Simulation summary

Compound	Space group	Case	Theory	WF [eV]
(10-10) Zr2InC MAX phase surface	-	8.7 Å film	r2SCAN	3.64
(001) ordered W0.5Mo0.5 surface	Imma	13.3 Å film	LDA	4.95
(111) L12 Au3Ni surface	Pm-3m	6.9 Å film	PBE	5.20
(010) ordered Mg0.5Zn0.5O surface	Cmmm	15.4 Å film	LDA	5.25